Q: What does r2SCAN+D3(BJ) give for SnCdAsP (I2$_1$2$_1$2$_1$, No. 24) (remark: doubtful: it includes the strain energy of another functional's geometry)?
A: The energy relative to the composition-weighted average of CdSnP$_2$ and CdSnAs$_2$ in their I$\bar{4}$2d forms is 4.039 meV/atom.